Simulation summary

According to DFT-PBEsol, Zn₁₁Ca₂Ba in Immm, No. 71 (applied [001]–[100] shear of +3.38%) has a density of states within about 0.4 eV of the Fermi level of 0.360 states/eV per atom, an energy relative to the unstrained cell of 1.525 meV/atom and a shear stress of 0.767 GPa.
According to mBEEF, Pt2NiZn in Pmmm (no spin) has a density of states within about 0.4 eV of the Fermi level of 1.093 states/eV per atom.
According to HISS, Pt₄UB in P6/mmm, No. 191 (biaxial ε∥ = +1%, (112̄0) plane) (remark: doubtful: the cells may be in different spin or electronic states, so their differences needn't come from the stated change) has a density of states within about 0.4 eV of the Fermi level of 0.271 states/eV per atom, a spin polarisation near the Fermi level of 3.06 % and a largest spin moment on one atom of 2.041 μB.
At the rMS-RPBEl level, Al₂Ni₃Co₃Nb₄ in Pm, No. 6 shows a density of states within about 0.4 eV of the Fermi level of 1.136 states/eV per atom.